First-principles data

compound; space group; functional; bulk modulus B [GPa]
MgAl2SiO6; R-3; DFT (r2SCAN); 213